compound  symmetry  system  functional  remark  isotropic HFCC of ²⁹Si [MHz]  ²⁹Si anisotropic hyperfine parameter b (with A∥ = a + 2b) [MHz]
Si2N2O  Cmc21  Mn on Si's site, charge -1, spin 2, about C1 symmetry, nucleus: Si with 1 O at 1.63 Å and 3 N at 1.68 to 1.73 Å, 2.96 Å from the atom with the most spin  DD-PBE0 on HSE06 geometries  the isotropic part lacks core polarization  -4.70  -0.65
silicon  -  pair made of substitutional Bi and substitutional Au (BiSi–AuSi), charge -1, spin 1/2, about C1 symmetry, nucleus: Si with 3 Si at 2.32 to 2.36 Å and 1 Au at 2.38 Å, with the most spin  HSE06  the isotropic part lacks core polarization  -109  -24.7
4H-SiC  P63mc  B on Si's site next to Mg on Si's site, 4H polytype, charge +1, spin 1, on the quasi-cubic site of Si and the quasi-cubic site of Si, about C1 symmetry, nucleus: Si with 4 C at 1.85 to 1.88 Å, 1.85 Å from the atom with the most spin  DD-PBE0 on HSE06 geometries  the isotropic part lacks core polarization  12.6  0.23
zircon-type hafnium silicate  -  pair made of Si on the Hf site and Al at the Si position (SiHf–AlSi), charge -2, spin 1/2, about C1 symmetry, nucleus: Si with 3 O at 1.67 to 1.77 Å, part of the defect and with the most spin  PBEsol on HSE06 geometries  the isotropic part lacks core polarization  -2277  -48.2
alpha-quartz silica  -  pair made of interstitial K and Ga at the Si position (K_i–Ga_Si), charge +1, spin 1/2, about C1 symmetry, nucleus: Si with 4 O at 1.60 to 1.62 Å, 3.53 Å from the atom with the most spin  DD-PBE0 on HSE06 geometries  HSE06, which gave the structure, may spread the hole too far; the isotropic part lacks core polarization  5.78  -0.32
zinc-blende SiGe  -  pair made of a Si vacancy and Sn at the Ge position (VSi–SnGe), an ordered alloy, charge -1, spin 1/2, about Cs symmetry, nucleus: Si with 3 Ge at 2.39 to 2.45 Å and 1 Sn at 2.73 Å, 4.25 Å from the atom with the most spin  PBEsol on HSE06 geometries  sensitive to the k-mesh; rough, as it's sensitive to the k-mesh; the isotropic part lacks core polarization  12.5  1.21
aluminum nitride  -  pair made of Si at the Al position and C at the N position (SiAl–CN), charge +1, spin 1/2, about Cs symmetry, nucleus: Si with 3 N at 1.78 Å and 1 C at 1.82 Å, part of the defect, 1.82 Å from the atom with the most spin  PBEsol on HSE06 geometries  the isotropic part lacks core polarization  22.4  -0.36
cubic diamond (carbon)  -  pair made of substitutional Si and substitutional Be (SiC–BeC), charge -1, spin 1/2, about C3v symmetry, nucleus: Si with 3 C at 1.75 Å and 1 Be at 1.86 Å, part of the defect and with the most spin  r2SCAN on HSE06 geometries  the isotropic part lacks core polarization  -605  -60.0
beta-Si3N4  P63/m  Hf on Si's site next to Hf on Si's site, charge -1, spin 1/2, about C1 symmetry, nucleus: Si with 4 N at 1.64 to 1.74 Å, 3.1 Å from the atom with the most spin  PBEsol on HSE06 geometries  the isotropic part lacks core polarization  -65.1  -3.09
gallium nitride  -  pair made of Si at the Ga position and Li at the Ga position (SiGa–LiGa), charge +1, spin 1, about C1 symmetry, nucleus: Si with 4 N at 1.73 to 1.80 Å, part of the defect, 3.87 Å from the atom with the most spin  DD-PBE0 on HSE06 geometries  the isotropic part lacks core polarization  1.11  -0.17